Within HISS + transition-state theory with r²SCAN prefactors, H_i in low-density a-InGaZnO4 (ρ = 4.75 g/cm³) (sample #1, 168 atoms) (remark: a learned potential made the glass; the activation energy is too high, to judge by measurements) is found to have a trap-limited defect diffusivity at 100 °C as log10(D in cm²/s), EF at the CBM, trapping in charge state -1 of -16.5, a trap-limited defect diffusivity at 200 °C as log10(D in cm²/s), EF at the CBM, trapping in charge state -1 of -13.4, a trap-limited defect diffusivity at 300 °C as log10(D in cm²/s), EF at the CBM, trapping in charge state -1 of -11.4 and a trap-limited defect diffusivity at 400 °C as log10(D in cm²/s), EF at the CBM, trapping in charge state -1 of -10.1.